Simulation summary

At the DFT-r2SCAN level, Ti6CuGa in Pmna, #53 shows a V/N of 15.7 Å3/atom.
According to r2SCAN+U, Li2Cu3O4 in C2/m, #12 has a bulk modulus B of 130 GPa.
At the r2SCAN+rVV10 level, OsSb2O7 in Cmmm, #65 shows a V/N of 13.4 Å3/atom.
At the DFT-r2SCAN level, NbSi4N7 in F-43m, #216 shows a mass density of 3.69 g cm⁻³, a formation energy ΔEcp relative to the most competing phases of 210 meV per atom and a cohesive energy per atom of 5.91 eV atom⁻¹.
According to DFT-r2SCAN, W2MoN5 in C2221 has a heat of formation of -0.25 eV atom⁻¹.
At the DFT-r2SCAN level, Ca3RhBi3 in P-6m2, #187 shows a V/N of 28.6 Å3/atom.
According to r2SCAN+rVV10, Y2ZrGeTe6 in P63/mcm, #193 has a V/N of 34.8 Å3/atom.
At the DFT-r2SCAN level, CsTi3Te3 in P63/m, #176 shows a calculated energy gap of 0.00 eV.
At the DFT-HSE06 level, KNa13LaTcSi4O20 in P1, #1 shows a calculated smallest valence-to-conduction band separation at the same k-point of 1.81 eV and a calculated Eg^SOC of 1.81 eV.
At the DFT-r2SCAN level, RuNb2O5 in P-1, #2 shows a heat of formation of -2.46 eV atom⁻¹.
According to DFT-HSE06, Ca3TbAlTi3O12 in Pc, #7 (remark: 4f levels left out) has a calculated energy gap of 4.43 eV.
According to DFT-r2SCAN, BeB4O6(OH)2 in P21, #4 has a modulus of rigidity (G) of 129 GPa and a tensile modulus of 295 GPa.
At the DFT-r2SCAN level, NiCu in P-6m2, #187 (remark: the magnetic order is undecided) shows a net magnetic moment μ of 0.00 Bohr magnetons per atom.
According to DFT-r2SCAN, the (01-12) facet of NaAuF2 in R-3m, #166 has an ionisation energy of 5.28 eV.
At the DFT-r2SCAN level, Ta2NbFe4Al in P4/mmm, #123 shows a net magnetic moment μ of 0.00 Bohr magnetons per atom.
At the DFT-r2SCAN level, Sc2IrO6 in P321, #150 shows a net magnetic moment μ of 0.00 Bohr magnetons per atom.
According to r2SCAN+U, InTiF4 in Pnma, #62 has a mass density of 4.18 g cm⁻³ and a formation energy ΔEcp relative to the most competing phases of 11 meV per atom.
According to DFT-HSE06, silver pyrotungstate in Cmc21, #36 has a calculated energy gap of 2.89 eV.
At the r2SCAN+rVV10 level, Al4As2Se3 in P21, #4 shows a V/N of 24.0 Å3/atom.
At the DFT-r2SCAN level, SiO2 in I4/mcm shows a bulk modulus B of 48 GPa. In the lab, SiO2 (amorphous, silica glass) shows a bulk modulus of 37 GPa.
According to DFT-r2SCAN, Na4Li7Cu3SiTe9 in C2221, #20 has a modulus of rigidity (G) of 17 GPa and a tensile modulus of 42 GPa.
At the DFT-HSE06 level, CsTaS4 in P21 shows a calculated energy gap of 1.66 eV.
According to DFT-r2SCAN, the (103) surface of MoSi in P4/nmm has a γ_surf of 2.60 J/m2.
According to r2SCAN+rVV10, Ti2CO2 in Pmn21, #31 has a heat of formation of -2.38 eV atom⁻¹.
At the SCAN level, Ti4Al2N in P-3m1, #164 (remark: the magnetic order is undecided) shows a maximum atomic magnetic moment μ_max of 0.09 μB, a magnetisation μ0M of 0.04 T, a magnitude of the spin polarisation of the Fermi-level density of states of 13 % and an energy by which FM order is favored over the best competing order of -2 meV per magnetic atom.
According to DFT-r2SCAN, the (210) facet of Cr3ZnN in P-4m2, #115 has a γ_surf of 2.06 J/m2.
According to r2SCAN+rVV10, Ga3S4 in P1 has a net magnetic moment μ of 0.00 Bohr magnetons per atom.
According to DFT-r2SCAN, RbFeTe2 in I-4m2 has a V/N of 33.9 Å3/atom.
At the DD-r2SCANH with spin-orbit coupling level, yttrium sesquioxide in I-42d, #122 shows a calculated energy gap of 5.60 eV. In the lab, Y2O3 (Ia-3) shows a band gap of 5.6 eV (approximate).
At the r2SCAN+U level, Cs4BiCu6SbF22 in Cm, #8 shows a V/N of 17.0 Å3/atom.
At the DFT-r2SCAN level, Cr4Ge3 in C2/m shows a heat of formation of 0.35 eV atom⁻¹.
According to DFT-r2SCAN, Ge2N in P21/c has a mass density of 5.17 g cm⁻³, a formation energy ΔEcp relative to the most competing phases of 86 meV per atom and a cohesive energy per atom of 4.19 eV atom⁻¹.